Simulation summary

- VHfP (P6̄2m): r2SCAN meta-GGA bulk modulus 180 GPa